Mo2Rh3 (#164) by DFT (PBEsol) → formation energy per atom 0.10 eV atom⁻¹